Simulation summary

Calculations on a freestanding (-111)-oriented monoclinic Hf0.5Zr0.5O2 (P21/c) thin film with a thickness of 6 cation layers (alternating Hf and Zr layers, bare, 2 Sm and 1 V_O per 44 Å² cell with Sm substituted for Hf, dopants in the outermost cation layer) with r2SCAN+rVV10 (remark: not checked against measurements) yield a site-averaged samarium effective coordination number of 5.45, a mean samarium bond length ⟨d⟩ of 2.301 Å, an avg. Sm partial charge (Bader) of 2.12 e, a closest Sm···Sm contact distance of 3.55 Å, a shortest Sm–V_O distance of 2.06 Å and a mean change in the vectors of bonds distant from the dopant sites of 0.01 Å. With r2SCAN+rVV10, we obtain for a free-standing (100) film of 6 cation layers cut from polar orthorhombic (Pca21) HfO2 (polar axis c, 1×2 cell, bare, doped with 2 Sm for Hf and 1 O vacancy per 51 Å² cell, dopants in the middle layers) (remark: not checked against measurements; the doped film is only metastable) a site-averaged samarium effective coordination number of 5.8, a mean samarium bond length ⟨d⟩ of 2.296 Å, an avg. Sm partial charge (Bader) of 2.10 e, a closest Sm···Sm contact distance of 3.55 Å, a shortest Sm–V_O distance of 2.09 Å and a mean change in the vectors of bonds distant from the dopant sites of 0.14 Å.